Computed values

* TiCu4Sn (F-43m): r2SCAN meta-GGA saturation magnetisation μ_0M_s 0.26 T, DOS spin polarization at E<sub>F</sub> 86 %
* Mn<sub>3</sub>CrTe<sub>4</sub> (P-3m1): r2SCAN meta-GGA saturation magnetisation μ_0M_s 0.061 T, DOS spin polarization at E<sub>F</sub> -100 %
* FeNi<sub>14</sub>Pd (Amm2): r2SCAN meta-GGA saturation magnetisation μ_0M_s 0.91 T, DOS spin polarization at E<sub>F</sub> -73 %
* Sr6SbSe4 (Cmcm): r2SCAN+rVV10 saturation magnetisation μ_0M_s 0.032 T
* Ba<sub>4</sub>ZnGa<sub>3</sub> (Pmm2): r2SCAN meta-GGA saturation magnetisation μ_0M_s 0.036 T, DOS spin polarization at E<sub>F</sub> -7 %
* FrWF6 (C2/c): r2SCAN+U saturation magnetisation μ_0M_s 0.073 T
* NaPuMo<sub>2</sub>O<sub>8</sub> (I-4): r2SCAN meta-GGA saturation magnetisation μ_0M_s 0.37 T
* Y<sub>12</sub>Co<sub>6</sub>Te (Im-3): r2SCAN meta-GGA saturation magnetisation μ_0M_s 0.049 T, DOS spin polarization at E<sub>F</sub> 56 %
* Na3YF7 (Cm): r2SCAN meta-GGA saturation magnetisation μ_0M_s 0.078 T, DOS spin polarization at E<sub>F</sub> -100 %
* TaCrFe4 (P-3m1): r2SCAN meta-GGA saturation magnetisation μ_0M_s 0.79 T, DOS spin polarization at E<sub>F</sub> 22 %
* BiMgMn<sub>2</sub>O<sub>6</sub> (R3): r2SCAN+U saturation magnetisation μ_0M_s 0.75 T, DOS spin polarization at E<sub>F</sub> 100 %
* Pd12Pt6Sn (R-3): r2SCAN meta-GGA saturation magnetisation μ_0M_s 0.15 T, DOS spin polarization at E<sub>F</sub> -20 %
* CoPt (P4/nmm): r2SCAN meta-GGA saturation magnetisation μ_0M_s 1.02 T, DOS spin polarization at E<sub>F</sub> -63 % [experiment: CoPt (L1_0, P4/mmm): saturation magnetisation 1.01 T (298 K)]
* Mn<sub>3</sub>Ni (P4/mmm): r2SCAN meta-GGA saturation magnetisation μ_0M_s 1.03 T, DOS spin polarization at E<sub>F</sub> -30 %
* V<sub>2</sub>FeNiIr<sub>2</sub>Al<sub>2</sub> (P-4m2): r2SCAN meta-GGA saturation magnetisation μ_0M_s 0.21 T, DOS spin polarization at E<sub>F</sub> 6 %
* SrLa<sub>2</sub>Co<sub>3</sub>O<sub>9</sub> (P-1): r2SCAN+U saturation magnetisation μ_0M_s 0.35 T, DOS spin polarization at E<sub>F</sub> 100 %
* ScTiAs<sub>2</sub> (R-3m): r2SCAN meta-GGA saturation magnetisation μ_0M_s 0.065 T, DOS spin polarization at E<sub>F</sub> 35 %
* Ca<sub>6</sub>Pd<sub>2</sub>In (Immm): r2SCAN meta-GGA saturation magnetisation μ_0M_s 0.030 T, DOS spin polarization at E<sub>F</sub> -33 %
* V11FeB8 (P2/m): r2SCAN meta-GGA saturation magnetisation μ_0M_s 0.11 T, DOS spin polarization at E<sub>F</sub> 29 %
* Ti<sub>6</sub>TaCo<sub>5</sub> (Immm): r2SCAN meta-GGA saturation magnetisation μ_0M_s 0.19 T, DOS spin polarization at E<sub>F</sub> 29 %
* Ca<sub>2</sub>LaAu (Pnma): r2SCAN meta-GGA saturation magnetisation μ_0M_s 0.015 T, DOS spin polarization at E<sub>F</sub> 6 %
* InCr(BF<sub>4</sub>)F<sub>2</sub> (P1): r2SCAN+U saturation magnetisation μ_0M_s 0.32 T
* La6Fe2Cu (Immm): r2SCAN meta-GGA saturation magnetisation μ_0M_s 0.012 T, DOS spin polarization at E<sub>F</sub> 6 %
* Ag2PbInCl8 (P2/m): r2SCAN+rVV10 saturation magnetisation μ_0M_s 0.037 T, DOS spin polarization at E<sub>F</sub> -89 %